Task: estimate the DFT-PBEsol result for hexagonal ordered Sc0.5In0.5N (P-6m2, hexagonal) (+3.6% [0001] uniaxial strain).
Answer: calculated Eg 0.4 eV

Q: What does PW91 give for trigonal ordered In0.5Ga0.5P0.5As0.5 (P3m1, trigonal) (-0.8% (0001) biaxial strain)?
A: The calculated Eg is 0.0 eV.

Task: estimate the GLLB-SC result for Si5Ge3 (P-43m) (+1.2% biaxial strain in the (111) plane).
Answer: calculated Eg 0.8 eV

Q: What does LDA (VWN) give for orthorhombic Cu2AuAg (Pmm2, orthorhombic) (+1% (001) biaxial strain)?
A: The calculated Eg is 0.0 eV.